Calculated properties

Within r2SCAN, Ni substituted on the Cu sublattice at the Al-terminated θ-CuAl2(001) ‖ Ta-terminated WC-type TaN(0001) coincidence interface (Γ = 1/1.08 atoms/nm², 3:15 interface supercell, twisted by 15°, TaN lattice strained 0.1% and -3.7%) (remark: not checked against measurements; an idealized interface, with no sites tried inside the TaN) is found to have a lowest segregation energy, referenced to a substitutional site in bulk CuAl2 (negative values favour segregation) of -0.22 eV.